Simulation summary

1. surface reaction W(CH3)6* → W(CH2)(CH3)5* + H* on silicon-terminated tetragonal WSi2(112) precovered with 3.2 N(CH3)2/nm², slab area 1.24 × 10⁻¹⁴ cm² per cell: harmonic transition-state theory on RPBE//rev-vdW-DF2 (remark: may be too fast, as any rise to the separated fragments isn't counted; the reactant is unbound in this method, so this means little) log10 of the forward rate constant in s⁻¹ (200 °C) -1.7, log10 of the forward rate constant in s⁻¹ (300 °C) 0.8, log10 of the forward rate constant in s⁻¹ (400 °C) 2.6
2. uncovered (111) face of aluminum, W atom (in Cl3W; bonded to 3 Cl, and to 6 Al of the surface) of the adsorbed product of the step WCl4* → WCl3* + Cl* (earlier: WCl5 dissociates at its bond to Cl), areal coverage of 0.91 per square nanometer: r2SCAN+rVV10 (remark: the product may have lower forms) shortest bond length W-Cl 2.59 Å, longest bond length W-Cl 2.64 Å, shortest bond length W-Al (to the surface) 2.55 Å, longest bond length W-Al (to the surface) 2.68 Å, height above the adsorbate-free surface's top heavy atom 1.7 Å
3. thermal ALD of NiAl on Al-terminated NiAl(100) from Ni(dmap)2, then AlH(CH3)2, doses: 10 Pa for 2 s then 100 Pa for 10 s, with 5 s purges, dmap: 1-dimethylamino-2-propoxide: a mean-field microkinetic model on optB88-vdW//rev-vdW-DF2 (worse than guessing on published processes) (remark: this model missed its lab check; growth from the precursor alone may be false; the precursor already loosens a ligand as it lands; the model has no sink for the precursor's carbon, so any that stays limits growth; saturation is unsure, as dense layers rebuild the surface; the cycles deposit an excess of the co-reactant's metal, with solid C favoured; the co-reactant alone keeps depositing its own metal; not yet steady) net Al growth per cycle (400 °C) 160000 atoms/nm², net Ni growth per cycle (400 °C) 0.0091 atoms/nm²
4. amorphous-phase GeSe2, reaction Ge-Se + HCl → Ge-Cl + H-Se of one molecule with one Ge-Se bond, scission of a representative 2.38 Å bond, with 4 Se around the attacked germanium and 2 Ge subtending 80° at the leaving selenium: r2SCAN on r2SCAN+rVV10 geometries (remark: the same calculation in r2SCAN+rVV10 missed its lab check on reaction energies; a learned potential made the glass) reaction energy (from the free gas and the empty glass, negative if favourable) 0.52 eV
5. unpassivated Pt(111) surface, reaction GeH4 → GeH3* + H* (dissociative adsorption), slab model with a 1.07 nm² lateral cell: r2SCAN+rVV10 (remark: this method missed its lab check on barriers; no saddle was found) activation barrier (from the start of the path) 0.00 eV
6. wurtzite AlN, nitrogen–scandium defect pair (N_i–Sc_Al), charge +1, spin 1, about Cs symmetry, nucleus: Al with 4 N at 1.84 to 1.91 Å, 2.6 Å from the atom with the most spin, mean of 2 alike: HSE06 (remark: the isotropic part lacks core polarization) isotropic ²⁷Al hyperfine coupling a 26.8 MHz, axial ²⁷Al hyperfine coupling b (A∥ = a + 2b) 4.57 MHz
7. amorphous In-Ga-Zn oxide (In:Ga:Zn = 5:1:3), O atom (bonded to 4 In; to 3 In without the defect; 3.80 Å from the defect) at interstitial H (charge -1; as a hydroxyl; nearest metals In at 2.5 Å, In at 2.5 Å, Zn at 2.5 Å, In at 2.6 Å and In at 2.7 Å): HSE06 on r2SCAN geometries (remark: such values missed their lab check; a learned potential made the glass; it may ionize in a larger cell; metals trap two of the electrons, and in HSE06 such forms are almost never as stable as charge +1; includes a lasting rearrangement of the glass) quadrupole coupling C_Q of ¹⁷O 4.55 MHz
8. second transition state in the aqueous cleavage of the Si-O bond of Si(OH)F2-OH by HO2⁻ (keeping its O-O bond), 3 further explicit waters, etchant at 1 mol/L, associative path; at this point: Si-O breaks and H transfer: ωB97M-V/SMD//B3LYP-D4 Si-O Wiberg bond order (bond to the leaving group) 0.15, intrinsic atomic orbital charge on the central Si 2.00 e, intrinsic atomic orbital charge on the leaving O -0.80 e
9. hydroxylated α-Al2O3(0001) surface with 5.1 terminal and 5.1 bridging OH groups per nm², C atom (bonded to 2 H, O and C) of intact adsorbed EtOH, areal coverage of 0.73 per square nanometer: PBEsol ΔSCF on r2SCAN+rVV10 geometries (remark: a bond of the surface opens) core-level C 1s binding energy (from the vacuum level of the adsorbate-free surface, calibrated to one measured line) 293.17 eV
10. SiHI3* → SiHI2* + I* on the Ni-terminated (100) surface of δ-Ni2Si (b < a < c setting) with 2.9 PF3/nm² preadsorbed, slab area 1.05 × 10⁻¹⁴ cm² per cell: rev-vdW-DF2 (remark: this method missed its lab check on clean surfaces' barriers; the layer rearranges into a higher form than its reference, and a lower one may exist; an adsorbate has partly split; an adsorbed state may be short-lived) activation barrier from the adsorbed reactant 0.28 eV
11. Ga–O scission reaction between HF and a water-solvated gallium silicate cluster (Ga(OH)2(H2O)-OSi(OH)3), 3 additional explicit H₂O, etchant at 1 mol L⁻¹, path starting with binding of the new group at the metal center: r2SCAN-D4/SMD//B3LYP-D4 (remark: this method missed its lab check; includes the metal's uptake of water; the metal may hold too few waters; forms with a further bridge, which can be much lower, were left out) Gibbs energy of the reactant complex relative to the separated reactants (25 °C) -21.6 kJ/mol, Gibbs energy of the first transition state relative to the separated reactants (Ga-F forms, 25 °C) 2.1 kJ/mol, Gibbs energy of the first intermediate relative to the separated reactants (with the bond whole and a new group other than water on the metal, 25 °C) -37.7 kJ/mol, Gibbs energy of the second transition state relative to the separated reactants (H transfer, 25 °C) -19.0 kJ/mol, Gibbs energy of the second intermediate relative to the separated reactants (with the bond whole and a new group other than water on the metal, 25 °C) -23.2 kJ/mol, Gibbs energy of the third transition state relative to the separated reactants (Ga-O breaks, 25 °C) -7.0 kJ/mol
12. rhombohedral LaAlO3 in R-3c, diffusion of interstitial bromine, path: the lowest for long-range travel, charge -1: PBEsol (remark: rough, as the host's stress is far from linear; a rival form or path lies close; an unconfirmed saddle; not checked against measurements) lowest principal value of the saddle's elastic dipole less the ground state's orientation average (positive if it expands the crystal) -4.0 eV, middle principal value of the saddle's elastic dipole less the ground state's orientation average (positive if it expands the crystal) 1.5 eV, highest principal value of the saddle's elastic dipole less the ground state's orientation average (positive if it expands the crystal) 5.3 eV
13. bare cubic TaN(100), distorted, surface Ta atom (bonded to 5 N, and to O of the adsorbate; 0.6 Å below the adsorbate-free surface's top heavy atom) beside intact adsorbed SiMe3(OMe), coverage 0.65 per nm²: r2SCAN+rVV10 (remark: the thin slab distorts; the surface is metastable, as it has a lower form; at best metastable, as a reacted form is lower) shortest bond length Ta-N 2.17 Å, longest bond length Ta-N 2.28 Å, bond length Ta-O (to the adsorbate) 2.32 Å
14. amorphous In-Zn oxide (In:Zn = 5:1), In atom (bonded to 6 O; 3.67 Å from the defect) at interstitial H (charge -1; as a hydroxyl; nearest metals Zn at 2.2 Å, In at 2.3 Å, In at 2.6 Å, In at 2.8 Å and In at 3.4 Å): HSE06 on r2SCAN geometries (remark: such values missed their lab check, which had only other elements; a learned potential made the glass; it may ionize in a larger cell; metals trap two of the electrons, and in HSE06 such forms are almost never as stable as charge +1) quadrupole coupling C_Q of ¹¹⁵In 158 MHz
15. C on O's site with added H near the interface of amorphous SiO2 on amorphous InGaZnO4 (model 2), 3.7 Å into the amorphous InGaZnO4 from interface 1: r²SCAN (remark: one site in one model; one charge is only metastable; the glass itself may hold the carrier; includes a wider rearrangement of the stack; an unsure charge correction; the same calculation in HSE06 missed its lab check) transition level above valence band of amorphous InGaZnO4 (+3/+2) 2.07 eV
16. baddeleyite-type HfO2, tantalum–lanthanum defect pair (Ta_Hf–La_Hf), charge +1, spin 1/2, about C1 symmetry, nucleus: Hf with 7 O at 2.03 to 2.28 Å, 3.89 Å from the atom with the most spin: PBEsol on HSE06 geometries (remark: the isotropic part lacks core polarization) isotropic ¹⁷⁷Hf hyperfine coupling a -0.01 MHz, axial ¹⁷⁷Hf hyperfine coupling b (A∥ = a + 2b) 3.08 MHz